| Compound | Case | Theory | Remark | Result |
|---|---|---|---|---|
| fluorinated monoclinic ZrO2(-111), with 18.0 F per nm² | reaction Zr* + 4 F* + HNMe2(g) → Zr vacancy + ZrF3(NMe2)(g) + HF(g) at a top Zr atom (originally bonded to 6 F; already out on the surface, 6.4 Å from its lattice site), in a rebuilt form of the surface, 1.33 nm² cell | RPBE//r2SCAN+rVV10 | r2SCAN+rVV10 missed its lab check on which materials etch; the surface has many rebuilt forms, and lower ones may exist; the surface is metastable, as it has a lower form | ΔE$_{overall}$ per atom removed 2.10 eV |
| tungsten disilicide | step along [1-11] on the (110) surface, C11b structure, unreconstructed, one layer high, from the vicinal (4 3 -1) surface with terraces 13.7 Å wide, lowest-energy edge termination in PBEsol at midway chemical potentials, whose least coordinated atom is Si with 5 neighbours, stoichiometric, for the Si atom with 5 neighbours within 3.13 Å | GGA-PBEsol | - | atomic shift from the bulk-truncated position perpendicular to the vicinal plane (positive toward the vacuum) -0.01 angstrom; mean signed deviation of bond lengths from their bulk values -2.2 % |